(010)-oriented gallium niobate surface in Cmmm, No. 65, 10.0 Å film; DFT (PBEsol); CBM depth below vacuum: 5.58 eV
Si<sub>3</sub>Ge<sub>2</sub>C<sub>3</sub> in Fmm2, No. 42; PET-OMat-S (machine-learned potential); E<sub>f</sub>: 0.28 eV per atom